Simulation summary

## monoclinic Mg2NbN3 (C2/c), magnesium-on-niobium antisite defect, in the growth that favours it most
r2SCAN with HSE06 band edges results
formation energy with Fermi level at valence band top (charge -2): 5.50 eV
formation energy with Fermi level at valence band top (charge -3): 6.54 eV

## tetragonal MnCo3 (P4/mmm)
r2SCAN+SOC results
magnetic anisotropy constant: 0.056 MJ/m³
magnetic anisotropy energy: 0.0040 meV per magnetic atom
magnetic anisotropy field: 0.062 T
bound on the energy product: 109 kJ/m³

## double perovskite Ba2TmNbO6, hydrogen at an interstitial site, in the growth that favours it most
r2SCAN with HSE06 band edges results
formation energy with Fermi level in mid gap: 0.66 eV

## TiSi2(010) [Fddd] contact to monoclinic BiSe2(100)
r2SCAN+rVV10 with HSE06 band edges results
remark: this method failed a lab check: a barrier's change between two metals on one substrate
electron barrier: 0.67 eV
hole barrier: 0.03 eV